Task: estimate the DFT-PBE result for a S-on-N substitution (SN) in TiN (titanium nitride) (sublattice concentration 1/16).
Answer: D(E) averaged from about 0.4 eV below to about 0.4 eV above EF 0.435 states/eV per atom

Q: What does PBE+D3(BJ) give for CdSnGe2Te2 (R3m)?
A: The D(E) averaged from about 0.4 eV below to about 0.4 eV above EF is 0.268 states/eV per atom.

Q: What does DFT-r2SCAN give for TaNbC2 (P-6) (remark: doubtful: the cell's symmetry or starting geometry may have kept it from a lower structure)?
A: The D(E) averaged from about 0.4 eV below to about 0.4 eV above EF is 0.531 states/eV per atom.

Q: What does MS2 give for cubic MnFeRh₂ (Fm-3m, cubic)?
A: The D(E) averaged from about 0.4 eV below to about 0.4 eV above EF is 0.578 states/eV per atom, the degree of spin polarisation around EF is 24.97 % and the largest on-site spin moment is 3.643 μ_B.

Q: What does DFT-PBE give for orthorhombic ordered Zr₀.₅Ti₀.₅Si (Pmc2₁, orthorhombic)?
A: The D(E) averaged from about 0.4 eV below to about 0.4 eV above EF is 0.393 states/eV per atom.

Q: What does DFT-PBE give for a Si-on-C substitution (SiC) in trigonal Ta₂Nb₃CN₄ (P3m1, trigonal) (sublattice concentration 1/4)?
A: The D(E) averaged from about 0.4 eV below to about 0.4 eV above EF is 0.318 states/eV per atom.

Q: What does DFT-PBE give for S substituting for P (3-fold site) in MoNiP (P-62m) (1 in 9)?
A: The D(E) averaged from about 0.4 eV below to about 0.4 eV above EF is 0.693 states/eV per atom.

Q: What does DFT-PBE give for Se substituting for Te (site 3 of 3) in Au2PTe3I2 (Pm) (under -1% of biaxial strain in the (001) plane (on the ordered crystal's own axes), 16.7% Se) (remark: doubtful)?
A: The D(E) averaged from about 0.4 eV below to about 0.4 eV above EF is 0.363 states/eV per atom.

Q: What does DFT-PBEsol give for a S-on-N substitution (SN) in trigonal Ta₆CN₂ (P-31m, trigonal) (sublattice concentration 1/6)?
A: The D(E) averaged from about 0.4 eV below to about 0.4 eV above EF is 0.359 states/eV per atom.

Q: What does DFT-PBEsol give for rhombohedral In₅Ga₂Sb₇ (R3m, rhombohedral) (remark: doubtful)?
A: The D(E) averaged from about 0.4 eV below to about 0.4 eV above EF is 0.053 states/eV per atom.

Task: estimate the DFT (LDA) result for Ge substituting for Ga (4-fold site) in GaVC2 (P3m1) (1 in 8).
Answer: D(E) averaged from about 0.4 eV below to about 0.4 eV above EF 0.401 states/eV per atom

Q: What does DFT-PBEsol give for Ti4CN3 (P4/mmm)?
A: The D(E) averaged from about 0.4 eV below to about 0.4 eV above EF is 0.360 states/eV per atom.